WGaScO6 in P-31c (same cell size and shape as ScInWO6) was studied in DD-RSH-CAM, where its computed bandgap energy equals 4.49 eV.